{"formula": "PtPdMg", "sg": "Pnma", "case": "(013) surface", "xc": "RPBE", "RPBE dissociative adsorption energy of CH4 (adjacent fragments) [eV]": 0.53}
{"formula": "Al3Ni2La", "sg": "Cmcm", "case": "(100) surface", "xc": "RPBE", "RPBE dissociative adsorption energy of CH4 (adjacent fragments) [eV]": 0.26}
{"formula": "InPd2Y2", "sg": "P4/mbm", "case": "(001) surface", "xc": "RPBE", "RPBE dissociative adsorption energy of CH4 (adjacent fragments) [eV]": -0.13}
{"formula": "NiNd2Ge3", "sg": "Pmm2", "case": "(111) surface", "xc": "RPBE", "RPBE dissociative adsorption energy of CH4 (adjacent fragments) [eV]": 0.42}
{"formula": "TlPt4As4P2", "sg": "Cc", "case": "(001) surface", "xc": "RPBE", "remark": "on the first side of (001), nearest to Pt", "RPBE dissociative adsorption energy of CH4 (adjacent fragments) [eV]": 1.31}
{"formula": "PrNiP", "sg": "P63/mmc", "case": "(10-12) surface", "xc": "RPBE", "RPBE dissociative adsorption energy of CH4 (adjacent fragments) [eV]": 0.50}
{"formula": "InIr2Zr2", "sg": "P4/mbm", "case": "(201) surface", "xc": "RPBE", "RPBE dissociative adsorption energy of CH4 (adjacent fragments) [eV]": 0.08}
{"formula": "InCu2Lu2", "sg": "P4/mbm", "case": "(201) surface", "xc": "RPBE", "RPBE dissociative adsorption energy of CH4 (adjacent fragments) [eV]": 0.13}
{"formula": "IrTbSb", "sg": "F-43m", "case": "(110) surface", "xc": "RPBE", "RPBE dissociative adsorption energy of CH4 (adjacent fragments) [eV]": 0.31}
{"formula": "In4Pt6B", "sg": "R-3m", "case": "(0001) surface", "xc": "RPBE", "RPBE dissociative adsorption energy of CH4 (adjacent fragments) [eV]": 0.88}
{"formula": "LuIr2B2", "sg": "Fddd", "case": "(111) surface", "xc": "RPBE", "RPBE dissociative adsorption energy of CH4 (adjacent fragments) [eV]": 0.09}
{"formula": "TbRhPb", "sg": "P-62m", "case": "(11-21) surface", "xc": "RPBE", "RPBE dissociative adsorption energy of CH4 (adjacent fragments) [eV]": 0.37}